First-principles data

We ran LDA on rhombohedral In2PbBr6 (R3) and found that its C13 is 5.92 GPa, its C33 is 22.35 GPa, its C44 is 5.39 GPa and its Poisson's ratio (Hill) is 0.291.

We ran PBEsol on WGe2 (I4/mmm) and found that its C13 is 96.15 GPa, its C33 is 393.1 GPa, its C44 is 153.2 GPa, its Poisson's ratio (Hill) is 0.197, its longitudinal sound speed in the polycrystalline material is 5.625 km/s and its speed of sound (shear waves, polycrystal) is 3.454 km/s.

When trigonal CaIrRhO6 (P312) is calculated with PBEsol, the C13 is 67.27 GPa, the C33 is 92.45 GPa, the C44 is 42.32 GPa, the max. atomic spin moment m_s is 0.619 μ_B, the Poisson's ratio (Hill) is 0.320 and the longitudinal sound speed in the polycrystalline material is 5.000 km/s.

We ran PBEsol on rhombohedral InGa2Zn (R-3m) and found that its C13 is 48.05 GPa, its C33 is 95.01 GPa, its C44 is 21.82 GPa, its ħω_p (directional average) is 10.16 eV, its in-plane Drude plasma frequency is 10.71 eV and its c-axis Drude plasma frequency is 8.968 eV.

We ran HSE06 on tetragonal Fr2CuCl5 (P4/mmm) and found that its C13 is 6.59 GPa, its C33 is 29.47 GPa, its C44 is 6.95 GPa, its max. atomic spin moment m_s is 0.600 μ_B, its Poisson's ratio (Hill) is 0.257 and its longitudinal sound speed in the polycrystalline material is 2.162 km/s.

When rhombohedral HgMg4STe4 (R3m) is calculated with PBEsol, the C13 is 27.32 GPa, the C33 is 64.81 GPa, the C44 is 10.71 GPa, the Poisson's ratio (Hill) is 0.356, the longitudinal sound speed in the polycrystalline material is 3.554 km/s and the speed of sound (shear waves, polycrystal) is 1.681 km/s.

When ZrAlC2 (P4/mmm) is calculated with PBEsol, the C13 is 116.5 GPa, the C33 is 329.2 GPa, the C44 is 87.30 GPa, the Poisson's ratio (Hill) is 0.272, the longitudinal sound speed in the polycrystalline material is 8.147 km/s and the speed of sound (shear waves, polycrystal) is 4.559 km/s.

When trigonal Ti2Os (P-3m1) is calculated with HSE06, the C13 is 161.3 GPa, the C33 is 317.1 GPa, the C44 is 106.1 GPa, the max. atomic spin moment m_s is 1.360 μ_B, the Poisson's ratio (Hill) is 0.304 and the longitudinal sound speed in the polycrystalline material is 5.752 km/s.